According to DFT (r2SCAN), OSSn in Imma (remark: doubtful: the cell and its end members may not have kept one structure) has a ΔH_mix relative to SnS2 (Fd-3m) and SnO2 (Fd-3m) of 22.32 meV atom⁻¹.
According to DFT (PBEsol), Bi substituting for Mg (BiMg) in CdMg2Te5Zn2 in I-4m2 (site fraction 1/6) (remark: doubtful: it relaxed to a cell whose proportions differ from the given one's by over 8%) has a net magnetic moment of the simulation cell (spin only) of 1 μ_B and a largest atomic spin magnetic moment of 0.305 μ_B.
According to OFR2, Ta2NbSb in P42/mmc has a density of states within about 0.4 eV of the Fermi energy of 0.574 states/eV per atom.
According to HISS+SOC, the (010) BaMgSi surface in Pnma (9.5 Å slab) has a theoretical energy band gap of 0.6 eV.
At the DFT-LDA level, Ni substituting for Fe (NiFe) (site 3 of 5) in AlFe14Si in P4/mmm (site fraction 1/28) shows a density of states within about 0.4 eV of the Fermi energy of 1.154 states/eV per atom, a spin polarization around the Fermi energy of -0.87 %, a net magnetic moment of the simulation cell (spin only) of 56.29 μ_B and a largest atomic spin magnetic moment of 2.353 μ_B.
According to SCAN+rVV10, a neutral Bi vacancy (VBi) in BiCuS3Sr in Cmcm (36-atom simulation cell) has a theoretical largest E_g near the Fermi energy of 1.330 eV and a theoretical gap between the highest occupied and lowest unoccupied levels of 0.049 eV.
At the HISS level, Te3Ti2 in C2/m (remark: doubtful) shows a theoretical smallest direct gap of 0.275 eV.
At the r2SCAN+rVV10 level, FrCrN2 in Fd-3m shows a density of states within about 0.4 eV of the Fermi energy of 0.400 states/eV per atom.
According to SevenNet-l3i5 (machine-learned potential), Al substituting for Ga (AlGa) (3-fold site) in Ga3Mo in P42/mnm (site fraction 1/24) has an energy of substitution of 0.0 eV.
At the HSE06+D3 level, an ultrathin sheet of In2Po5 in C2/m (1 layer thick) shows an average nearest-neighbor distance of 2.904 Å, a distance between the outermost atomic planes of 4.307 Å, an a of 4.452 Å and a lattice parameter b of 17.07 Å.
According to PBEsol+SOC, AmOCl in P4/nmm (remark: doubtful) has a density of states within about 0.2 eV of the Fermi energy of 1.586 states/eV per atom.
According to DFT (PBEsol), RuV2 in Cmcm has a density of states within about 0.2 eV of the Fermi energy of 0.692 states/eV per atom.
According to HLE16, Y substituting for Ba (YBa) in BaHfO6Ti2 in Pmn21 (site fraction 1/4) has a net magnetic moment of the simulation cell (spin only) of 9.001 μ_B and a largest atomic spin magnetic moment of 1.165 μ_B.
According to hybrid DFT (HSE06), the (100) surface of Mg2Cd3S5 in I-4m2 (4.1 Å film) has a theoretical smallest direct gap of 3.504 eV.
According to hybrid DFT (HSE06), BaLaO6SrTa in Cm (remark: doubtful: the cell and its end members may not have kept one structure) has a ΔH_mix relative to Ba2LaTaO6 (C2/m) and Sr2LaTaO6 (C2/m) of 5.163 meV atom⁻¹.
According to PET-OMat-S (machine-learned potential), a neutral Pt-on-Eu antisite in EuPtSi in P213 (24-atom cell, from the pure elements) has a formation energy E_f of 2.0 eV.
At the DFT (PBEsol) level, Sb substituting for Sn in La3RhAl3Sn2 in P31m (1 in 6) shows an energy of substitution of -0.4 eV.
According to DFT-LDA, C substituting for N (CN) (3-fold site) in Hf3N2O3 in Cmc21 (site fraction 1/8) (remark: doubtful: it includes the strain energy of another functional's geometry) has an energy of substitution of 5.8 eV.
According to DFT-LDA, a film with its surfaces parallel to the (0001) planes of AuCo2Sc4 (thickness t ≈ 14 Å (ordered-cell indices), Zr substitution at the outermost Sc sites) has an electron work function of 3.0 eV.
At the hybrid DFT (HSE06) level, the (11-20) O4PuSr surface in R-3m (3.9 Å slab) shows a conduction band minimum below the vacuum level of 3.0 eV.
At the hybrid DFT (HSE06) level, a neutral Sr vacancy (site 2 of 2) in Sr2TlInI6 in R3 (30-atom cell) shows a theoretical largest E_g near the Fermi energy of 2.294 eV and a theoretical gap between the highest occupied and lowest unoccupied levels of 0.667 eV.
At the SOGGA level, the (100) N3Y4 surface in I4/mmm (12.2 Å slab) shows a theoretical energy band gap of 0.0 eV.
According to SCAN, IrRhSn in Pnma (remark: doubtful: it includes the strain energy of another functional's geometry) has a ΔE_f of -0.1 eV atom⁻¹.
At the hybrid DFT (HSE06) level, the (100) HfIn3Pd4 surface in I4/mmm (11.6 Å slab) shows an electron work function of 4.5 eV.
According to DFT (r2SCAN), Ga2LaRu2 in I4/mmm has an a of 4.468 Å and a lattice parameter c of 9.433 Å.
According to DFT (r2SCAN), the (100) Co3Fe4Pd surface in I4/mmm (5.8 Å slab) has an electron work function of 4.8 eV.
According to DFT (r2SCAN), the (101) CoRhTi4 surface in P4/mmm (11.4 Å slab) has a net spin moment of 0.1 μB/atom.
At the DFT (PBEsol) level, the (110) surface of Cs2KCrBr6 in Fm-3m (15.7 Å film) shows an E_vac − E_VBM of 5.3 eV.
At the DFT (PBEsol) level, Mn substituting for Fe (MnFe) in FeIr2Pt in I-4m2 (site fraction 1/8) shows a density of states within about 0.4 eV of the Fermi energy of 1.054 states/eV per atom, a spin polarization around the Fermi energy of -5.77 %, a net magnetic moment of the simulation cell (spin only) of 24.24 μ_B and a largest atomic spin magnetic moment of 3.014 μ_B.
According to DFT (r2SCAN), Hf substituting for Zr (site 3 of 3) in ZrNbCN in P3m1 (1 in 12) has an energy of substitution of 0.0 eV.
According to r2SCAN+SOC, the (11-20) AgBaZn2 surface in R-3m (6.7 Å slab) has an electron work function of 3.0 eV.
According to AM05, the (11-20) CuLuO2 surface in R-3m (3.4 Å slab) (remark: doubtful: it includes the strain energy of another functional's geometry) has a γ_surf of 0.9 J m⁻².